Simulation summary

According to r2SCAN, FeMn₅ (C2/m, no. 12) (remark: metallic, and in good metals electrons carry most of the heat) has a K/μ of 1.64, a longitudinal wave speed c_L of 4.88 km s⁻¹, a shear-wave speed c_s of 2.83 km s⁻¹, an average speed of sound of 3.14 km s⁻¹, a Debye temperature T_D of 393 K and a κ_L,min of 1.0 W/m·K.

At the r2SCAN level, CuLa₂NiZn₄ (Amm2, no. 38) shows a G-modulus of 29.0 GPa, a Young's modulus of 76.9 GPa, a negative ratio of transverse to axial strain of 0.33, a density of 7.34 g/cm3, a bulk modulus of 71.9 GPa and an A^U of 1.1.

According to r2SCAN+U shifted to the HSE06 gap, F₂Fe₂HO₃P (Pnma, no. 62) has a n (E ∥ a, λ = 589 nm) of 1.68, a n (E ∥ b, λ = 589 nm) of 1.70 and a real part of the refractive index for E ∥ c at 589 nm of 1.67.

At the r2SCAN+rVV10 level, C₂₂H₁₆Cl₂N₆O₄ (P1̄, no. 2) shows a N 2p orbital occupancy per atom of 3.4, a normalized first moment of the occupied N 2p projected density of states about the VBM of -3.38 eV, a Cl 3p orbital occupancy per atom of 5.0 and a normalized first moment of the occupied Cl 3p projected density of states about the VBM of -3.25 eV.